V5Ge3 (P63/mcm)
functional: r²SCAN
crystal density: 6.85 g/cm3
ΔE vs. competing phases: 39 meV atom⁻¹
atomisation energy per atom: 4.76 eV atom⁻¹
density of states at the Fermi energy: 0.69 per eV per atom

TiNbO₄ (P2₁2₁2)
functional: r²SCAN
crystal density: 5.13 g/cm3
ΔE vs. competing phases: 39 meV atom⁻¹
atomisation energy per atom: 6.77 eV atom⁻¹
density of states at the Fermi energy: 0.43 per eV per atom

LuTe₂S (Cmcm)
functional: r2SCAN+rVV10
crystal density: 7.37 g/cm3
atomisation energy per atom: 4.30 eV atom⁻¹
density of states at the Fermi energy: 0.149 per eV per atom

PbBiTeI₃ (P-4m2)
functional: r2SCAN+rVV10
crystal density: 6.19 g/cm3
ΔE vs. competing phases: 12 meV atom⁻¹
atomisation energy per atom: 2.65 eV atom⁻¹

Co₂AlSi₂ (P3m1)
functional: r²SCAN
crystal density: 5.55 g/cm3
ΔE vs. competing phases: -23 meV atom⁻¹
atomisation energy per atom: 4.96 eV atom⁻¹
density of states at the Fermi energy: 0.27 per eV per atom

LiSrPbReO₆ (R3)
functional: r²SCAN
crystal density: 7.81 g/cm3
ΔE vs. competing phases: 16 meV atom⁻¹
atomisation energy per atom: 5.17 eV atom⁻¹

K₃LiMgP₁₄ (P1)
functional: LAK
crystal density: 1.87 g/cm3
ΔE vs. competing phases: 45 meV atom⁻¹

CuTeCl5 (P-1)
functional: r2SCAN+U+rVV10
crystal density: 3.45 g/cm3
ΔE vs. competing phases: 18 meV atom⁻¹

LaY₃Sb₄ (Pm-3m)
functional: r²SCAN
crystal density: 5.91 g/cm3
ΔE vs. competing phases: 29 meV atom⁻¹
atomisation energy per atom: 4.71 eV atom⁻¹
density of states at the Fermi energy: 0.10 per eV per atom

RuAsP (Pmn2₁)
functional: r²SCAN
crystal density: 7.30 g/cm3
ΔE vs. competing phases: 6 meV atom⁻¹
atomisation energy per atom: 4.75 eV atom⁻¹
experimental value: RuAsP (loellingite, Pnnm): density = 7.41 g/cm³ (298 K)

TiNbS₄ (C2/m)
functional: rev-vdW-DF2
crystal density: 3.93 g/cm3
ΔE vs. competing phases: 23 meV atom⁻¹
density of states at the Fermi energy: 0.40 per eV per atom

Zr₃BeB₅ (P-6m2)
functional: r²SCAN
crystal density: 5.80 g/cm3
ΔE vs. competing phases: 42 meV atom⁻¹
atomisation energy per atom: 6.66 eV atom⁻¹
density of states at the Fermi energy: 0.22 per eV per atom